{"compound": "tetragonal Ca₂Li₂SeTeF₂", "space_group": "P4mm", "method": "HSE", "computed minimum direct band gap [eV]": 3.128, "harmonic average of the effective mass of holes over crystal directions [m0]": 0.578, "arithmetic mean of the Voigt and Reuss shear moduli [GPa]": 28.01, "VRH Young's modulus [GPa]": 70.65, "C11 [GPa]": 103.7, "C12 [GPa]": 19.09}
{"compound": "CsRbH2S2", "space_group": "Pm", "system": "+1.5% biaxial strain in the (100) plane, other dimensions held", "method": "GGA-PBEsol", "remark": "doubtful: the differences between the cells may be largely numerical noise or rounding; without LO-TO splitting", "highest Γ-point phonon frequency [cm^-1]": 2569}
{"compound": "orthorhombic Sc₄BSe₃", "space_group": "Cmmm", "method": "HSE", "electronic DOS in a window of about ±0.2 eV centered on the Fermi energy [states/eV per atom]": 0.238}
{"compound": "InGaNAs", "space_group": "Pm", "method": "HISS", "electronic DOS in a window of about ±0.2 eV centered on the Fermi energy [states/eV per atom]": 0.099}